formula; space group; lab value; theory; remark; energy of formation [eV/atom]
eta-Sn₄Au; Ccce; Sn4Au (η, Aea2): formation enthalpy -38.7 kJ/mol (273 K); LDA; -; -0.09
Ta-Nb-Ru-Co compound TaNbRu₅Co; Pmm2; -; PET-OMat-S (machine-learned potential); -; -0.14
HfZrTi2O8; P-4m2; -; LAK; doubtful: it includes the strain energy of another functional's geometry; -3.62
cubic perovskite barium plumbate; -; -; MACE-MPA-0 (machine-learned potential); -; -1.83
In₂TeSe; P3m1; -; r2SCAN; doubtful: it includes the strain energy of another functional's geometry; -0.56
YGaAlN3; Imm2; -; revPBE; -; -0.65
titanium niobium nitride (Ti₂NbN₃); Cmcm; -; vdW-DF-cx; -; -1.93
Co-Ni-Ag-Sn compound CoNi₃Ag₂Sn₂; Pm; -; PBE; -; 0.05
GeMoN₂F₄; Amm2; -; PBE+D3(BJ); -; -1.44
Cs3NbO8; I-42m; -; PBE; -; -1.42
Mn-Co-Pt-Ni compound MnCoPtNi₉; P4mm; -; PBE; doubtful: it includes the strain energy of another functional's geometry; -0.04
palladium cobalt nickel germanide (Pd₂CoNiGe₂); P6̄m2; -; PBEsol; -; -0.34
lanthanum gadolinium oxide; P3m1; -; PBE; -; -3.44
LuAl3C3; P63/mmc; -; PET-OMAD-S (machine-learned potential); -; -0.30
aluminum scandium indium nitride (AlSc₂In₂N₅); R3m; -; PET-OMAD-S+D3(BJ) (machine-learned potential); -; -1.09
platinum cadmium sulfide (PtCdS₂); P4/mmm; -; MACE-MPA-0 (machine-learned potential); -; -0.16